{"compound": "surface reaction CH3OH* → CH2OH* + H* over Rh(111) at a Me-amd coverage of 2.5 per nm²", "system": "1.57 nm² cell, Me-amd: N,N'-dimethylacetamidinate", "method": "harmonic transition-state theory on r2SCAN+rVV10//rev-vdW-DF2", "remark": "the same calculation in rev-vdW-DF2 missed its lab check on clean surfaces' barriers; the slab's lower magnetic state isn't used", "log10(k_f/s⁻¹) at 200 °C": 5.2, "log10(k_f/s⁻¹) at 300 °C": 6.3, "log10(k_f/s⁻¹) at 400 °C": 7.1, "300 °C reverse rate constant per site at unit coverages, log10(k/s⁻¹)": 5.4}
{"compound": "breakdown of HCOOH* into HCO* and OH* on an Ru(0001) surface carrying a preadsorbed O layer of 5.9 atoms per nm²", "system": "A = 1.02 nm²", "method": "harmonic transition-state theory on r2SCAN+rVV10//rev-vdW-DF2", "remark": "the same calculation in rev-vdW-DF2 missed its lab check on clean surfaces' barriers; the barrier may be too high, as the path starts above the reactants' lowest state", "log10(k_f/s⁻¹) at 200 °C": 3.2, "log10(k_f/s⁻¹) at 300 °C": 4.8, "log10(k_f/s⁻¹) at 400 °C": 5.9, "300 °C reverse rate constant per site at unit coverages, log10(k/s⁻¹)": 5.3}
{"compound": "reaction Ti(CH3)2Cp2* → Ti(CH2)(CH3)Cp2* + H* on Si-terminated C54-TiSi2(111) precovered with 13.2 H per nm²", "system": "A = 1.82 nm²", "method": "harmonic transition-state theory on rev-vdW-DF2", "remark": "this method missed its lab check on clean surfaces' barriers; the surface itself rearranges; the layer rearranges into a lower form than its reference; the layer has a lower arrangement that the search missed; the barrier may be too high, as the path starts above the reactants' lowest state; counts from the reactant's rearranged layer; the top may be too high, as its layer is in a higher form than the reactant's; the search may have missed a lower arrangement of the layer; may include a further rebuilding of the surface; only an estimate, as no saddle converged; may be too fast, as any rise to the separated fragments isn't counted", "log10(k_f/s⁻¹) at 200 °C": -8.4, "log10(k_f/s⁻¹) at 300 °C": -4.8, "log10(k_f/s⁻¹) at 400 °C": -2.2}
{"compound": "loss of one O atom from adsorbed COOH to the Ir(100) surface, leaving COH* and O*", "method": "harmonic transition-state theory on r2SCAN+rVV10//rev-vdW-DF2", "remark": "the same calculation in rev-vdW-DF2 missed its lab check on barriers", "log10(k_f/s⁻¹) at 200 °C": 4.1, "log10(k_f/s⁻¹) at 300 °C": 5.6, "log10(k_f/s⁻¹) at 400 °C": 6.6, "300 °C reverse rate constant per site at unit coverages, log10(k/s⁻¹)": 6.0}
{"compound": "the reaction N(CH3)2* → CH3NCH2* + H* on Al/Ru-terminated RuAl(110)", "method": "harmonic transition-state theory on optB88-vdW//rev-vdW-DF2", "remark": "the same calculation in rev-vdW-DF2 missed its lab check on barriers", "log10(k_f/s⁻¹) at 200 °C": 10.0, "log10(k_f/s⁻¹) at 300 °C": 10.5, "log10(k_f/s⁻¹) at 400 °C": 10.9, "300 °C reverse rate constant per site at unit coverages, log10(k/s⁻¹)": 4.6}
{"compound": "splitting of surface-bound (CH3)3CNH2 into surface-bound (CH3)3CNH and H on the molybdenum (110) surface already carrying 2.3 cyclopentadienyl ligands per square nanometer", "system": "A = 1.75 nm²", "method": "harmonic transition-state theory on r2SCAN+rVV10//rev-vdW-DF2", "remark": "the same calculation in rev-vdW-DF2 missed its lab check on clean surfaces' barriers; may be too fast, as any rise to the separated fragments isn't counted", "log10(k_f/s⁻¹) at 200 °C": 6.6, "log10(k_f/s⁻¹) at 300 °C": 7.7, "log10(k_f/s⁻¹) at 400 °C": 8.5}
{"compound": "formation of Ni(CH2CHCH2)* and CH2CHCH2* from Ni(CH2CHCH2)2* on the Ni/Si-terminated (111) facet of NiSi already carrying 2.6 Si adatoms per nm²", "system": "A = 1.16 nm²", "method": "harmonic transition-state theory on r2SCAN+rVV10//rev-vdW-DF2", "remark": "the same calculation in rev-vdW-DF2 missed its lab check on clean surfaces' barriers; may be too fast, as any rise to the separated fragments isn't counted", "log10(k_f/s⁻¹) at 200 °C": 7.9, "log10(k_f/s⁻¹) at 300 °C": 8.8, "log10(k_f/s⁻¹) at 400 °C": 9.4, "base-10 logarithm of the reactive sticking coefficient at 300 °C": 0.0}
{"compound": "surface reaction SiHCl3_ad → SiHCl2_ad + Cl_ad on Si-terminated MoSi2(112) (tetragonal phase) in the presence of 6.5 coadsorbed Br per nm²", "system": "A = 1.24 nm²", "method": "harmonic transition-state theory on r2SCAN+rVV10//rev-vdW-DF2", "remark": "the same calculation in rev-vdW-DF2 missed its lab check on clean surfaces' barriers; the surface itself rearranges; the layer rearranges into a lower form than its reference; the layer has a lower arrangement that the search missed; the barrier may be too high, as the path starts above the reactants' lowest state; counts from the reactant's rearranged layer; the top may be too high, as its layer is in a higher form than the reactant's", "log10(k_f/s⁻¹) at 200 °C": -13.1, "log10(k_f/s⁻¹) at 300 °C": -8.8, "log10(k_f/s⁻¹) at 400 °C": -5.8}
{"compound": "reaction AlH3(N(CH3)3)* → AlH3* + N(CH3)3* on Al/Sc-terminated Al3Sc(111) precovered with 3.4 N(CH3)2 per nm²", "system": "A = 1.16 nm²", "method": "harmonic transition-state theory on r2SCAN+rVV10//rev-vdW-DF2", "remark": "the same calculation in rev-vdW-DF2 missed its lab check on clean surfaces' barriers; the layer rearranges into a higher form than its reference, and a lower one may exist; an adsorbed state may be short-lived; only an estimate, as no saddle converged; may be too fast, as any rise to the separated fragments isn't counted", "log10(k_f/s⁻¹) at 200 °C": 8.1, "log10(k_f/s⁻¹) at 300 °C": 9.0, "log10(k_f/s⁻¹) at 400 °C": 9.7}
{"compound": "reaction SiH3N(CH3)2* → N(CH3)2* + SiH3* on Si-terminated PtSi(011) (axes b < a < c) precovered with 3.8 CH2CHCH2 per nm²", "system": "A = 1.58 nm²", "method": "harmonic transition-state theory on rev-vdW-DF2", "remark": "this method missed its lab check on clean surfaces' barriers; may be too fast, as any rise to the separated fragments isn't counted", "log10(k_f/s⁻¹) at 200 °C": 5.8, "log10(k_f/s⁻¹) at 300 °C": 6.5, "log10(k_f/s⁻¹) at 400 °C": 7.0}
{"compound": "Ta(CH3OH)(CH3O)2N(ads) → Ta(CH3O)2N(ads) + CH3OH(ads) on ε-TaN(10-11) (N termination)", "method": "harmonic transition-state theory on optB88-vdW//rev-vdW-DF2", "remark": "the same calculation in rev-vdW-DF2 missed its lab check on barriers; the barrier may be too low, as DFT didn't follow the whole path", "log10(k_f/s⁻¹) at 200 °C": 10.2, "log10(k_f/s⁻¹) at 300 °C": 10.8, "log10(k_f/s⁻¹) at 400 °C": 11.1, "300 °C reverse rate constant per site at unit coverages, log10(k/s⁻¹)": 4.9}
{"compound": "(CH3)3CNH2* → (CH3)3CNH* + H* on Hf/N-terminated HfN(100)", "method": "harmonic transition-state theory on rev-vdW-DF2", "remark": "this method missed its lab check on barriers; the barrier may be too low, as DFT didn't follow the whole path", "log10(k_f/s⁻¹) at 200 °C": 3.6, "log10(k_f/s⁻¹) at 300 °C": 5.2, "log10(k_f/s⁻¹) at 400 °C": 6.3, "300 °C reverse rate constant per site at unit coverages, log10(k/s⁻¹)": -0.2, "base-10 logarithm of the reactive sticking coefficient at 300 °C": -1.2}
{"compound": "the reaction WF6* → WF5* + F* on Si-terminated tetragonal WSi2(112) precovered with 14.5 F per nm²", "system": "1.24 nm² cell", "method": "harmonic transition-state theory on r2SCAN+rVV10//rev-vdW-DF2", "remark": "the same calculation in rev-vdW-DF2 missed its lab check on clean surfaces' barriers; the surface itself rearranges; the layer rearranges into a lower form than its reference; the barrier may be too high, as the path starts above the reactants' lowest state; counts from the reactant's rearranged layer; the top may be too high, as its layer is in a higher form than the reactant's; may include a further rebuilding of the surface; no saddle, and the path may rise further; may be too fast, as any rise to the separated fragments isn't counted", "log10(k_f/s⁻¹) at 200 °C": -0.6, "log10(k_f/s⁻¹) at 300 °C": 1.9, "log10(k_f/s⁻¹) at 400 °C": 3.6}
{"compound": "reaction Al(N(CH3)2)(iPr-amd)* → Al(N(CH3)2)* + iPr-amd* on Al/Cu-terminated η2-CuAl(001) (axes b < c < a)", "system": "iPr-amd: N,N'-diisopropylacetamidinate", "method": "harmonic transition-state theory on RPBE//rev-vdW-DF2", "remark": "the barrier may be too low, as DFT didn't follow the whole path; DFT didn't follow the whole path", "log10(k_f/s⁻¹) at 200 °C": -2.2, "log10(k_f/s⁻¹) at 300 °C": 0.3, "log10(k_f/s⁻¹) at 400 °C": 2.1, "300 °C reverse rate constant per site at unit coverages, log10(k/s⁻¹)": 1.2}
{"compound": "CH3CH2CH2C* → CH3CH2CHC* + H* on Co/Si-terminated CoSi2(110)", "method": "harmonic transition-state theory on RPBE//rev-vdW-DF2", "log10(k_f/s⁻¹) at 200 °C": 2.9, "log10(k_f/s⁻¹) at 300 °C": 4.6, "log10(k_f/s⁻¹) at 400 °C": 5.8, "300 °C reverse rate constant per site at unit coverages, log10(k/s⁻¹)": 6.5}
{"compound": "CH3CH2CH2* → CH3CHCH2* + H* on the Si-terminated Mo5Si3(110) surface", "method": "harmonic transition-state theory on rev-vdW-DF2", "remark": "this method missed its lab check on barriers", "log10(k_f/s⁻¹) at 200 °C": 2.0, "log10(k_f/s⁻¹) at 300 °C": 3.8, "log10(k_f/s⁻¹) at 400 °C": 5.2, "300 °C reverse rate constant per site at unit coverages, log10(k/s⁻¹)": 0.3}
{"compound": "Al(C2H5)Cl* → Al(C2H5)* + Cl* over the clean Al-terminated D023-ZrAl3(110) surface", "method": "harmonic transition-state theory on r2SCAN+rVV10//rev-vdW-DF2", "remark": "the same calculation in rev-vdW-DF2 missed its lab check on barriers", "log10(k_f/s⁻¹) at 200 °C": 11.0, "log10(k_f/s⁻¹) at 300 °C": 11.3, "log10(k_f/s⁻¹) at 400 °C": 11.5, "300 °C reverse rate constant per site at unit coverages, log10(k/s⁻¹)": 10.4}
{"compound": "step OH* → H* + O* on the Si-terminated Mo3Si(110) surface with an O precoverage of 17.7 nm⁻²", "system": "A = 1.35 nm²", "method": "harmonic transition-state theory on RPBE//rev-vdW-DF2", "remark": "the surface itself rearranges; the layer rearranges into a lower form than its reference; the layer has a lower arrangement that the search missed; the barrier may be too high, as the path starts above the reactants' lowest state; counts from the reactant's rearranged layer; the top may be too high, as its layer is in a higher form than the reactant's; may include a further rebuilding of the surface; may be too fast, as any rise to the separated fragments isn't counted", "log10(k_f/s⁻¹) at 200 °C": -18.1, "log10(k_f/s⁻¹) at 300 °C": -12.8, "log10(k_f/s⁻¹) at 400 °C": -9.0}
{"compound": "Al(C2H5)3* → Al(C2H5)2* + C2H5* on PF3-precovered (2.9 nm⁻²) Al/Ir-terminated IrAl(110)", "system": "A = 1.02 nm²", "method": "harmonic transition-state theory on RPBE//rev-vdW-DF2", "remark": "a bond is so stretched that an adsorbate may be little more than its pieces; an adsorbed state may be short-lived; it may split as it lands; the barrier may be far too high, as the path may not begin at the reactant's lowest pose; the saddle has no imaginary mode on a rigid slab; may be too fast, as any rise to the separated fragments isn't counted; the reactant is unbound in this method, so this means little", "log10(k_f/s⁻¹) at 200 °C": 7.8, "log10(k_f/s⁻¹) at 300 °C": 8.7, "log10(k_f/s⁻¹) at 400 °C": 9.2}
{"compound": "reaction Rh(CH2CHCH)* → Rh* + CH2CHCH* on Al/Rh-terminated RhAl(110) precovered with 11.9 Al per nm²", "system": "A = 1.01 nm²", "method": "harmonic transition-state theory on RPBE//rev-vdW-DF2", "remark": "the saddle has no imaginary mode on a rigid slab; the surface itself rearranges", "log10(k_f/s⁻¹) at 200 °C": 9.4, "log10(k_f/s⁻¹) at 300 °C": 10.1, "log10(k_f/s⁻¹) at 400 °C": 10.6, "300 °C reverse rate constant per site at unit coverages, log10(k/s⁻¹)": 3.5}
{"compound": "breakup of surface-bound N2 into 2 adsorbed N on Ni2Al3(10-11) terminated by Al", "method": "harmonic transition-state theory on rev-vdW-DF2", "remark": "this method missed its lab check on barriers", "log10(k_f/s⁻¹) at 200 °C": 1.5, "log10(k_f/s⁻¹) at 300 °C": 3.5, "log10(k_f/s⁻¹) at 400 °C": 5.0, "300 °C reverse rate constant per site at unit coverages, log10(k/s⁻¹)": -22.9, "base-10 logarithm of the reactive sticking coefficient at 300 °C": -2.6}
{"compound": "cleavage of one H atom from adsorbed HN(CH3)2 to form N(CH3)2* and H* on the Sc/Si termination of ScSi(010) (axes chosen so that c < a < b)", "method": "harmonic transition-state theory on r2SCAN+rVV10//rev-vdW-DF2", "remark": "the same calculation in rev-vdW-DF2 missed its lab check on barriers", "log10(k_f/s⁻¹) at 200 °C": 4.4, "log10(k_f/s⁻¹) at 300 °C": 5.8, "log10(k_f/s⁻¹) at 400 °C": 6.8, "300 °C reverse rate constant per site at unit coverages, log10(k/s⁻¹)": 1.2, "base-10 logarithm of the reactive sticking coefficient at 300 °C": -0.5}
{"compound": "CH3CCH3* → CH3CCH2* + H* on Al/Cu-terminated θ-CuAl2(101)", "method": "harmonic transition-state theory on rev-vdW-DF2", "remark": "this method missed its lab check on barriers", "log10(k_f/s⁻¹) at 200 °C": 3.7, "log10(k_f/s⁻¹) at 300 °C": 5.3, "log10(k_f/s⁻¹) at 400 °C": 6.4, "300 °C reverse rate constant per site at unit coverages, log10(k/s⁻¹)": 3.5}
{"compound": "the reaction AlH(CH3)2* → Al(CH3)2* + H* on Al/Ni-terminated NiAl(110) precovered with 3.2 CH2CHCH2 per nm²", "system": "0.94 nm² cell", "method": "harmonic transition-state theory on rev-vdW-DF2", "remark": "this method missed its lab check on clean surfaces' barriers", "log10(k_f/s⁻¹) at 200 °C": 10.7, "log10(k_f/s⁻¹) at 300 °C": 11.2, "log10(k_f/s⁻¹) at 400 °C": 11.5, "log10 of the reactive sticking coefficient at 300 °C, neglecting site blocking by the layer": 0.0}
{"compound": "reaction Ni(CH2CHCH2)(Cp)* → Ni(CH2CHCH2)* + (Cp)* on Ni-terminated δ-Ni2Si(100) (axes b < a < c) precovered with 13.4 Si per nm²", "system": "A = 1.05 nm²", "method": "harmonic transition-state theory on optB88-vdW//rev-vdW-DF2", "remark": "the same calculation in rev-vdW-DF2 missed its lab check on clean surfaces' barriers; the surface itself rearranges; DFT didn't follow the whole path; may be too fast, as any rise to the separated fragments isn't counted", "log10(k_f/s⁻¹) at 200 °C": 7.7, "log10(k_f/s⁻¹) at 300 °C": 8.6, "log10(k_f/s⁻¹) at 400 °C": 9.3}
{"compound": "reaction Si3H8* → SiH3SiHSiH3* + H* on Si-terminated IrSi(011) (axes b < a < c) precovered with 2.5 CH2CHCH2 per nm²", "system": "A = 1.57 nm²", "method": "harmonic transition-state theory on optB88-vdW//rev-vdW-DF2", "remark": "the same calculation in rev-vdW-DF2 missed its lab check on clean surfaces' barriers; it may split as it lands; the layer rearranges into a higher form than its reference, and a lower one may exist", "log10(k_f/s⁻¹) at 200 °C": 1.4, "log10(k_f/s⁻¹) at 300 °C": 3.3, "log10(k_f/s⁻¹) at 400 °C": 4.5}
{"compound": "the reaction SiF4* → SiF3* + F* on Si-terminated HfSi(210) (axes b < c < a)", "method": "harmonic transition-state theory on RPBE//rev-vdW-DF2", "remark": "DFT didn't follow the whole path", "log10(k_f/s⁻¹) at 200 °C": 8.3, "log10(k_f/s⁻¹) at 300 °C": 9.0, "log10(k_f/s⁻¹) at 400 °C": 9.4, "300 °C reverse rate constant per site at unit coverages, log10(k/s⁻¹)": 2.6, "base-10 logarithm of the reactive sticking coefficient at 300 °C": -7.2}
{"compound": "SiH3Cl* → SiH2Cl* + H* step on a CoSi(100) slab with Co/Si termination and 1.3 iPr-amd per nm² already adsorbed", "system": "1.56 nm² cell, iPr-amd: N,N'-diisopropylacetamidinate", "method": "harmonic transition-state theory on optB88-vdW//rev-vdW-DF2", "remark": "the same calculation in rev-vdW-DF2 missed its lab check on clean surfaces' barriers; it may split as it lands", "log10(k_f/s⁻¹) at 200 °C": 10.6, "log10(k_f/s⁻¹) at 300 °C": 11.1, "log10(k_f/s⁻¹) at 400 °C": 11.5}
{"compound": "the reaction SiHCl3* → SiCl3* + H* on Ru/Si-terminated CsCl-type RuSi(110) precovered with 7.2 Cl per nm²", "system": "0.97 nm² cell", "method": "harmonic transition-state theory on r2SCAN+rVV10//rev-vdW-DF2", "remark": "the same calculation in rev-vdW-DF2 missed its lab check on clean surfaces' barriers; the layer rearranges into a higher form than its reference, and a lower one may exist; a lower path may have been missed; DFT didn't follow the whole path; may be too fast, as any rise to the separated fragments isn't counted", "log10(k_f/s⁻¹) at 200 °C": 1.2, "log10(k_f/s⁻¹) at 300 °C": 3.0, "log10(k_f/s⁻¹) at 400 °C": 4.3, "log10 of the reactive sticking coefficient at 300 °C, neglecting site blocking by the layer": -9.7}
{"compound": "Mo(N(CH3)2)4(NH3)* → Mo(N(CH3)2)4(NH2)* + H* on Mo/N-terminated β-Mo2N(001)", "method": "harmonic transition-state theory on optB88-vdW//rev-vdW-DF2", "remark": "the same calculation in rev-vdW-DF2 missed its lab check on barriers; the barrier may be far too high, as the path may not begin at the reactant's lowest pose; only an estimate, as no saddle converged", "log10(k_f/s⁻¹) at 200 °C": 9.2, "log10(k_f/s⁻¹) at 300 °C": 9.8, "log10(k_f/s⁻¹) at 400 °C": 10.3, "300 °C reverse rate constant per site at unit coverages, log10(k/s⁻¹)": -2.4}
{"compound": "reaction Rh(cyclo[CCHCHCHCH])* → Rh* + cyclo[CCHCHCHCH]* on Si-terminated MnP-type RhSi(011) (axes b < a < c) precovered with 15.2 Si per nm²", "system": "A = 1.58 nm²", "method": "harmonic transition-state theory on r2SCAN+rVV10//rev-vdW-DF2", "remark": "the same calculation in rev-vdW-DF2 missed its lab check on clean surfaces' barriers; the surface itself rearranges; an adsorbed state may be short-lived; the saddle has no imaginary mode on a rigid slab", "log10(k_f/s⁻¹) at 200 °C": -3.6, "log10(k_f/s⁻¹) at 300 °C": -0.7, "log10(k_f/s⁻¹) at 400 °C": 1.4}
{"compound": "surface reaction Al(CH3)3(a) → Al(CH3)2(a) + CH3(a) on Al-terminated Al3Ta(110) with Br preadsorbed at 7.2 atoms nm⁻²", "system": "A = 1.4 nm²", "method": "harmonic transition-state theory on optB88-vdW//rev-vdW-DF2", "remark": "the same calculation in rev-vdW-DF2 missed its lab check on clean surfaces' barriers; the surface itself rearranges; the layer rearranges into a lower form than its reference; the layer has a lower arrangement that the search missed; counts from the reactant's rearranged layer; may include a further rebuilding of the surface", "log10(k_f/s⁻¹) at 200 °C": 6.1, "log10(k_f/s⁻¹) at 300 °C": 7.0, "log10(k_f/s⁻¹) at 400 °C": 7.6}